formula & symmetry & case & functional & result \\
\hline
BaSrTiO4 & I4mm & holes & HSE06+SOC & absolute Seebeck coefficient S(T = 300 K) at doping level N = 1e+18 cm⁻³ 706 uV/K; absolute Seebeck coefficient S(T = 300 K) at doping level N = 1e+19 cm⁻³ 508 uV/K; absolute Seebeck coefficient S(T = 300 K) at doping level N = 1e+20 cm⁻³ 315 uV/K; absolute Seebeck coefficient S(T = 300 K) at doping level N = 1e+21 cm⁻³ 145 uV/K \\
CrB-type YSi & Cmcm & - & DFT-r2SCAN & plasma energy ħω_p 3.8 eV; rms electron speed at E$_{F}$ 0.50 ×10⁶ m/s; logarithmic average phonon frequency ω$_{log}$ 23 meV; α²F(ω)/ω-weighted RMS phonon energy 26 meV; λ⟨ω²⟩ 180 meV²; phonon energy ħω where cumulative λ(ω) reaches λ/2 20 meV \\